Calculations on the gas-phase dissociative electron attachment e⁻ + AlH(NMe2)2 → Al(NMe2)2⁻ + H with r2SCAN-D4//ωB97X-D3(BJ) (remark: not checked against measurements) yield a thermochemical reaction threshold ΔE(0 K) of 2.47 eV.
With harmonic transition-state theory on r2SCAN+rVV10//rev-vdW-DF2, we obtain for CCHCHCHC* → CCHCHCC* + H* on Al/Co-terminated CoAl(110) (remark: the same calculation in rev-vdW-DF2 missed its lab check on barriers; the energy of spin polarization is rev-vdW-DF2's; the slab's lower magnetic state isn't used) a log10(k_f/s⁻¹) at 200 °C of -4.2, a log10(k_f/s⁻¹) at 300 °C of -1.1 and a log10(k_f/s⁻¹) at 400 °C of 1.0.
With HSE06 on r2SCAN geometries, we obtain for an In atom (bonded to 5 O; 3.65 Å from the defect) at an O vacancy holding one H (charge -1; as H on metal; the missing O was bonded to 2 In and 1 Zn; nearest metals In at 1.4 Å, In at 2.4 Å, Zn at 2.6 Å, Ga at 3.1 Å and In at 3.7 Å) in low-density a-InGaZnO₄ (ρ = 4.75 g/cm³) (remark: such values missed their lab check, which had only other elements; a learned potential made the glass; metals trap two of the electrons, and in HSE06 such forms are almost never as stable as charge +1) a C_Q(¹¹⁵In) of 363 MHz.
With ωB97M-V/SMD//B3LYP-D4, we obtain for the reaction intermediate for Si–O bond cleavage by OH⁻ in the SiO₂ cluster model Si(OSiH₃)₃-OSiH₃ in aqueous solution (3 further explicit waters, etchant at 1 mol/L, associative path; at this point: adduct) a Si-O Wiberg bond order (bond to the leaving group) of 0.62, an IAO net charge q(Si) of the central atom of 1.84 e and an IAO atomic charge on the departing O atom of -1.00 e.
With RPBE//rev-vdW-DF2, we obtain for an adlayer of RhCp on Rh(211) (1.78 nm² cell) (remark: not checked against measurements; a forced packing, past saturation) an average formation energy per adsorbed species at 5.1 per square nanometre, referred to solid rhodium and the gases CH₄ and H₂ of 7.25 eV.
Calculations on substitutional Al on the Si site in HfSiO₄ (hafnium silicate) [I4₁/amd, tetragonal] (total spin moment of 2 μB in the +1 charge state and 1 μB in the 0 charge state) with HSE06 (remark: the same atoms are lower as another defect; such energies were too low in their lab check) yield a vertical luminescence energy for conduction-band electron capture, initial defect charge +1 of 6.04 eV and a vertical photoionization energy for hole emission from charge state +1 of 1.20 eV.
Calculations on interstitial H at the metastable form of the coincidence interface of RuAl(110) with O-terminated α-quartz SiO2(0001) (1 solute per 1.26 nm², 10:6 surface unit cell match, twist angle 0°, SiO₂ strain 1.1% and -1%) with PBEsol (remark: not checked against measurements; an idealized interface, with no sites tried inside the SiO2; the partner has distorted; the clean interface may be only metastable; the interface was relaxed in a higher electronic state) yield a segregation energy for the energetically preferred site, interstitial solute in bulk RuAl as reference (negative = stable segregation) of -1.13 eV.
With ωB97M-V/SMD//B3LYP-D4, we obtain for aqueous-phase Si–Ge bond scission in the SiGe model cluster Si(GeH₃)(OH)₂-GeH₃ by H2O with the assistance of F⁻ (direct mechanism with no adduct intermediate, 3 additional explicit waters, etchant concentration 1 mol/L) (remark: this method missed its lab check) a relative Gibbs energy of the pre-reactive complex (25 °C, separated reactants as zero) of 14.9 kJ mol⁻¹, a ΔG_TS1 vs. isolated reactants (Si-O forms, Si-Ge breaks, H transfer, 25 °C) of 58.3 kJ mol⁻¹, a Gibbs free energy of the intermediate (bond cleaved, new group on the central atom) relative to the separated reactants at 25 °C of 27.2 kJ mol⁻¹, a ΔG(separated reactants → TS2) at 25 °C (H transfer) of 30.1 kJ mol⁻¹ and a Gibbs free energy of the product complex relative to the separated reactants at 25 °C of -86.2 kJ mol⁻¹.
With PBEsol ΔSCF on r2SCAN+rVV10 geometries, we obtain for a C atom (bonded to H, C and S; one of 2 alike) of intact adsorbed thiophene on bare Cu(111) surface (adsorption density 1.14 nm⁻²) (remark: its lab check passed, but had no case like this) a C 1s BE (vs. E_F, one-point calibration to experiment) of 284.81 eV.
With CCSD(T)//ωB97X-D3(BJ), we obtain for gaseous OsO3 (name: osmium trioxide) (remark: not checked against measurements) an IP_ad of 11.12 eV, a vertical EA of 1.92 eV, an adiabatic electron affinity EA_ad of 2.32 eV and a VDE (anion) of 2.45 eV.
Calculations on an O atom (bonded to 1 In, 1 Ga and 1 Zn; 3.86 Å from the defect) at interstitial H (charge +1; as a hydroxyl; nearest metals Ga at 2.4 Å, Zn at 2.5 Å, Ga at 3.2 Å, In at 3.3 Å and In at 3.6 Å) in amorphous In-Ga-Zn-O (In:Ga:Zn = 1:1:2) with r2SCAN (remark: such values missed their lab check; a learned potential made the glass) yield a ¹⁷O NMR quadrupolar coupling parameter C_Q of 5.10 MHz and an electric field gradient asymmetry parameter of 0.39.
With r2SCAN, we obtain for an O atom (bonded to 3 In; 3.25 Å from the defect) at an O vacancy holding one H (charge -1; as H on metal; the missing O was bonded to 4 In; nearest metals Ga at 1.7 Å, In at 1.7 Å, In at 1.8 Å, In at 3.2 Å and Zn at 3.6 Å) in amorphous In-Ga-Zn-O (In:Ga:Zn = 4:1:1) (remark: such values missed their lab check; a learned potential made the glass; it may ionize in a larger cell; metals trap two of the electrons, and in HSE06 such forms are almost never as stable as charge +1) a ¹⁷O NMR quadrupolar coupling parameter C_Q of 5.06 MHz and an electric field gradient asymmetry parameter of 0.59.
With one-shot HSE06 on r2SCAN+rVV10 orbitals and geometries, we obtain for a free-standing (110) film of 4 cation layers cut from tetragonal (P42/nmc) Hf0.5Zr0.5O2 (indexed on a 3.6 × 3.6 × 5.2 Å cell, Hf and Zr in alternate planes, bare, held to its symmetry) (remark: not checked against measurements) an energy of the uncleaved crystal above the bulk monoclinic phase (space group P21/c) of 125.9 meV per cation.
Calculations on an O atom (bonded to 1 In, 1 Ga and 1 Zn; 2.59 Å from the defect) at an O vacancy (charge 0; the missing O was bonded to 3 In and 1 Ga; nearest metals Ga at 1.7 Å, In at 2.2 Å, In at 2.5 Å, In at 2.6 Å and Zn at 3.1 Å) in amorphous In-Ga-Zn-O (In:Ga:Zn = 1:3:2) with HSE06 on r2SCAN geometries (remark: such values missed their lab check; a learned potential made the glass) yield a ¹⁷O NMR quadrupolar coupling parameter C_Q of 5.83 MHz.
Calculations on the (010) 180° domain wall in orthorhombic Pca21 Hf₀.₅Zr₀.₅O₂ (with the tetragonal pattern kept and the polar layers shifted by half a cell, cations ordered in planes that alternate along c, at -1% biaxial strain across the polar axis) with HSE06 on r2SCAN+rVV10 geometries (remark: not checked against measurements) yield a domain wall energy per unit area of 319.3 mJ/m² and a domain-wall migration barrier for a one-step shift of the whole wall, with O staying in its cation tetrahedron of 86.5 mJ/m².
Calculations on a C atom (in C5H13O2Si; bonded to 2 H and 2 C) of reacted Si(nPr)(OMe)3 (split into C5H13O2Si (on Mo) and CH3O (on Mo)) on bare Mo(110) (coverage 0.65 per nm²) with RPBE ΔSCF on r2SCAN+rVV10 geometries (remark: its lab check passed, but had no case like this; other products may be lower) yield a C 1s BE (vs. E_F, one-point calibration to experiment) of 285.06 eV.
Calculations on Al (aluminum) [Fm3̄m, cubic] (under [111] uniaxial compressive stress) with PBEsol (remark: past the first instability in r2SCAN) yield a true compressive stress at 14% compression of 14.8 GPa, a true compressive stress at 15% compression of 14.8 GPa and a true compressive stress at 16% compression of 14.2 GPa.
Calculations on the reaction Mo(cht)(CO)2* + H2 → MoH(CO)2(cht·H)* on amorphous Si₃N₄ slab with coverages of 4.3 NH₂ nm⁻² and 4.3 NH nm⁻², holding the Mo(cht)(CO)₂ fragment left when Mo(cht)(CO)₃ loses CO (1.16 nm² surface unit cell, gas-phase pressure of 10 Pa) with transition-state theory on r2SCAN+rVV10 (remark: not checked against measurements; a lower path may exist; its edge-sharing tetrahedra may be unusually reactive; one patch of a glass that a learned potential made; the product can fall back, so it assumes a further step that takes 1 s; the slab has a lower form) yield a log10 of the net rate per site in s⁻¹ at 150 °C, ignoring competing reactions of -16.7, a log10 of the net rate per site in s⁻¹ at 250 °C, ignoring competing reactions of -15.6, a log10 of the net rate per site in s⁻¹ at 350 °C, ignoring competing reactions of -14.8 and a log10 of the net rate per site in s⁻¹ at 450 °C, ignoring competing reactions of -14.3.
With RPBE//r2SCAN+rVV10, we obtain for the etch step (*Si)SiCl3 → *SiCl + SiCl2(g) (SiCl2 leaving; once the site has reacted with 2 Cl2; Ge in place of one of the site's Si neighbours) on Si(100)-(2×1):Cl with one Cl on each dimer atom (cell area 1.18 nm²) (remark: not checked against measurements; includes the strain of a crowded layer) an energy change of the step to separated products, at the best site found of -0.84 eV and a ΔE to the adsorbed final state, prior to desorption of 0.01 eV.
With RPBE//r2SCAN+rVV10, we obtain for a neutral S atom on P's site in pristine mixed-dimer-terminated InP(001)-2×4 (surface supercell of 2.77 nm²) (remark: r2SCAN+rVV10 missed its lab check; includes a rearrangement of the surface) a segregation energy from the seventh atomic layer to the fifth atomic layer (negative if favourable) of -0.14 eV.
With r2SCAN+rVV10//rev-vdW-DF2, we obtain for the reaction CH3CHO* → CH3CO* + H* on Ir(111) (remark: the same calculation in rev-vdW-DF2 missed its lab check; the saddle is mainly another motion than the bond's breaking) a forward activation barrier from the adsorbed reactant of 0.18 eV and an apparent activation energy relative to the gas-phase reactant of -1.01 eV.
Calculations on an isolated [100] nanowire with a diameter of 1.01 nm, made of Pt (platinum) [Fm3̄m, cubic] (21 atoms/cell, 300 K, I ∥ wire axis) with r2SCAN on rescaled PBEsol geometries (remark: not checked against measurements) yield a ballistic electrical conductance for a chemical potential shift of -0.2 eV of 11.6 G₀, a ballistic electrical conductance for a chemical potential shift of -0.1 eV of 13.3 G₀, a ballistic electrical conductance for a chemical potential shift of +0.1 eV of 11.4 G₀ and a ballistic electrical conductance for a chemical potential shift of +0.2 eV of 10.4 G₀.
With BEEF-vdW on rescaled rev-vdW-DF2 geometries, we obtain for Cu substituting for one W atom at a depth of 4.4 Å in W(110) (remark: the same calculation in rev-vdW-DF2 missed its lab check on pure metals) a Cu_W defect formation energy with chemical potentials from solid Cu and solid W of 1.51 eV.
With B2GP-PLYP-D3(BJ)//ωB97X-D3(BJ), we obtain for the gas-phase dissociation ScCl2(NHMe) → ScCl(NHMe) + Cl (remark: not checked against measurements) a 0 K bond dissociation energy of 5.41 eV.